Simulation summary

Mg$_9$Nb$_7$O$_{24}$ in R3, No. 146 by r²SCAN => largest atomic moment 0.53 μB, magnetisation 0.13 T, size of the spin polarisation at Fermi level 100 %, lead of parallel spins over the best other order 18 meV per magnetic atom
FeLi$_2$O$_3$ in C2/c, No. 15 by r2SCAN+U => largest atomic moment 3.41 μB, magnetisation 0.00 T, lead of parallel spins over the best other order -15 meV per magnetic atom
CoRh3O6 in R3m by r2SCAN+U (remark: the magnetic order is undecided) => largest atomic moment 2.48 μB, magnetisation 0.08 T, size of the spin polarisation at Fermi level 65 %, lead of parallel spins over the best other order -4 meV per magnetic atom
SbTiV in Pnma, No. 62 by r²SCAN => largest atomic moment 1.48 μB, magnetisation 0.00 T, size of the spin polarisation at Fermi level 0.00 %, lead of parallel spins over the best other order -55 meV per magnetic atom
Ni$_2$O$_4$Sr in P2$_1$/m, No. 11 by r2SCAN+U (remark: the magnetic order is undecided) => largest atomic moment 0.99 μB, magnetisation 0.14 T, lead of parallel spins over the best other order -2 meV per magnetic atom
Bi$_2$Mo$_2$O$_7$ in Cc, No. 9 by r2SCAN+U => largest atomic moment 1.11 μB, magnetisation 0.31 T, lead of parallel spins over the best other order 7 meV per magnetic atom
FeO$_4$Zn$_3$ in P2$_1$, No. 4 by r2SCAN+U => largest atomic moment 3.29 μB, magnetisation 0.00 T, lead of parallel spins over the best other order -47 meV per magnetic atom
Mg$_5$NiTe$_8$Zn$_2$ in Imm2, No. 44 by r²SCAN => largest atomic moment 1.39 μB, magnetisation 0.00 T, lead of parallel spins over the best other order -23 meV per magnetic atom